[ωB97M-V with measured sublimation enthalpies] reaction 4/3 AlH3(N(CH3)3)(g) + MoBr4(g) → Mo(s) + 4/3 AlBr3(g) + 4/3 N(CH3)3(g) + 2 H2(g) (remark: this method missed its lab check): enthalpy change of the reaction at 298 K = -4.26 eV